Simulation summary

When the reaction Zn-O + H2 → Zn-H + H-O of one molecule with one Zn-O bond in glassy ZnSnO3 (at one 1.88 Å bond picked for a low product, with the attacked Zn bonded to 4 O, and the leaving O to 3 Zn at angles of 97° and 101° to the bond, in the product) is calculated with r2SCAN+rVV10 (remark: a learned potential made the glass; other bonds change too; reducing the cations instead may be far more favourable; the molecule falls apart with no barrier), the partial charge of the attacked zinc from Bader analysis is 1.17 e, the AIM charge on the departing oxygen atom is -1.29 e, the Bader charge on the attacking H atom of the molecule is -0.38 e and the Bader effective charge of the H atom that undergoes transfer is 0.58 e.

When the reaction Zn-O + CH3OH → Zn-OCH3 + H-O of one molecule with one Zn-O bond in amorphous Zn2SiO4 (at one 1.97 Å bond picked as typical, with the attacked Zn bonded to 4 O, and the leaving O to 1 Si and 2 Zn at angles of 117° and 130° to the bond, with the molecule beside it, before it reacts) is calculated with r2SCAN+rVV10 (remark: a learned potential made the glass; other bonds change too), the partial charge of the attacked zinc from Bader analysis is 1.37 e, the AIM charge on the departing oxygen atom is -1.46 e, the Bader effective charge of the O atom originating from the molecule is -1.25 e and the Bader effective charge of the H atom that undergoes transfer is 0.66 e.